First-principles data

Within HSE06, Si-site Os in 4H-carborundum (4H polytype, charge -1, spin 1/2, on the hexagonal site of Si, about Cs symmetry, nucleus: Si with 4 C at 1.87 to 1.90 Å, 3.09 Å from the atom with the most spin) (remark: the isotropic part lacks core polarization) is found to have an isotropic ²⁹Si hyperfine coupling a of -24.3 MHz and an axial ²⁹Si hyperfine coupling b (A∥ = a + 2b) of -1.43 MHz.
Bi on a lattice site complexed with Zn on a lattice site in c-elemental silicon (charge 0, spin 1/2, about Cs symmetry, nucleus: Si with 3 Si at 2.33 to 2.34 Å and 1 Zn at 2.44 Å, with the most spin) was studied in HSE06 (remark: probably depends on the cell's size; the isotropic part lacks core polarization), where its isotropic ²⁹Si hyperfine coupling a equals -70.5 MHz and its axial ²⁹Si hyperfine coupling b (A∥ = a + 2b) equals -33.3 MHz.
Within r²SCAN on HSE06 geometries, Ag on Si's site in beta-Si3N4 (P63/m) (charge -1, spin 1, about Cs symmetry, nucleus: Si with 4 N at 1.64 to 1.75 Å, 3.0 Å from the atom with the most spin, mean of 2 alike) (remark: the isotropic part lacks core polarization) is found to have an isotropic ²⁹Si hyperfine coupling a of 4.04 MHz and an axial ²⁹Si hyperfine coupling b (A∥ = a + 2b) of -0.31 MHz.
N-site C complexed with antisite N on the O sublattice in sinoite (disilicon dinitride oxide) (charge +1, spin 1/2, about C1 symmetry, nucleus: Si with 1 O at 1.61 Å, 2 N at 1.72 to 1.73 Å and 1 C at 1.89 Å, 2.93 Å from the atom with the most spin) was studied in HSE06 (remark: the isotropic part lacks core polarization), where its isotropic ²⁹Si hyperfine coupling a equals -38.4 MHz and its axial ²⁹Si hyperfine coupling b (A∥ = a + 2b) equals -5.90 MHz.